First-principles data

Crystal & Case & Functional & Remark & Shortest Zn–O bond length [Å] & Maximum bond distance r_max(Zn–O) [Å] & r(Zn_surf–O_ads) [Å] \\
\hline
hydroxylated (0001) surface of wurtzite ZnO with 5.6 bridging OH groups per nm² & surface Zn atom (bonded to 3 O, and to O of the adsorbate; 1.4 Å below the adsorbate-free surface's top heavy atom; one of 2 alike) beside the adsorbed product of the step OH* + HCOOH → O2CH* + H2O, at a coverage of 0.92/nm² & r2SCAN+rVV10 & the slab has an unscreened polarization field; the product may have lower forms & 1.93 & 1.95 & 2.02 \\